In experiments on KGe (cubic, P-43n), the density is 2.78 g/cm³. We ran r2SCAN on KGe (space group #142) and found that its energy above hull is 10 meV/atom, its cohesive energy is 2.64 eV/atom and its density is 2.97 g/cm³. We ran r2SCAN on Ca₃YGa₄ (space group #123) and found that its bulk modulus is 47 GPa.